First-principles data

NiCu8 in I4/mmm, No. 139
functional: PET-OMat-S (machine-learned potential)
bulk modulus: 151 GPa

TiIrGe in P-6m2
functional: PET-OMat-S (machine-learned potential)
bulk modulus: 183 GPa

Na2Mg2PBi in P4mm, No. 99
functional: DFT-PBEsol
bulk modulus: 32 GPa

LaRuIrB2 in I-4m2, No. 119
functional: HSE12s
bulk modulus: 136 GPa

CuAl3As2Se2 in P-4m2, No. 115
functional: DFT-PBEsol
bulk modulus: 73 GPa

Y2Pd2PBiO2 in P4mm
functional: DFT-PBEsol
bulk modulus: 72 GPa

RbCdYBr3Cl3 in P1, No. 1
functional: PET-MAD-S 1.6 (machine-learned potential)
bulk modulus: 13 GPa

BaSrSnGe in Amm2, No. 38
functional: DFT-PBEsol
bulk modulus: 35 GPa

Ta3Pd in Cmmm, No. 65
functional: PET-OMat-S (machine-learned potential)
bulk modulus: 193 GPa

Fr2Mn2BrCl5 in Amm2, No. 38
functional: DFT-PBEsol
remark: not the ground state
bulk modulus: 16 GPa

TaNb3As2P2 in Cm
functional: PET-MAD-S 1.6 (machine-learned potential)
bulk modulus: 161 GPa

Ba2Ag2Bi2SeS5 in Pm, No. 6
functional: MACE-MPA-0+D3(BJ) (machine-learned potential)
bulk modulus: 46 GPa

Pt2NiCuAl2 in R3m, No. 160
functional: PET-OMat-S (machine-learned potential)
bulk modulus: 133 GPa

In4NSb2As in Pmm2, No. 25
functional: PET-OMAD-S (machine-learned potential)
bulk modulus: 55 GPa

Mo2Al in Cmcm, No. 63
functional: DFT-PBEsol
bulk modulus: 212 GPa

AuBiOSe in Cmme, No. 67
functional: DFT-PBEsol
bulk modulus: 87 GPa

YNi4Al in Cmmm
functional: DFT-PBEsol
bulk modulus: 154 GPa

SrSbPO6 in P312
functional: optPBE-vdW
bulk modulus: 114 GPa

Mg3HgRhNi in C2, No. 5
functional: DFT-PBEsol
bulk modulus: 67 GPa

MgYAuGa in F-43m, No. 216
functional: DFT-PBEsol
bulk modulus: 81 GPa

Li4AgAu3Se4 in C2/m, No. 12
functional: DFT-HSE06
remark: doubtful: it relaxed to a cell whose proportions differ from the given one's by over 8%
bulk modulus: 32 GPa

Cd3In3Bi3SeS2 in Cm, No. 8
functional: PET-OMat-S (machine-learned potential)
bulk modulus: 34 GPa

In4AlP5 in I-4m2, No. 119
functional: GFN1-xTB (tight binding)
bulk modulus: 69 GPa

Li2LaAlTe4 in P2/m, No. 10
functional: PET-MAD-S 1.6 (machine-learned potential)
bulk modulus: 35 GPa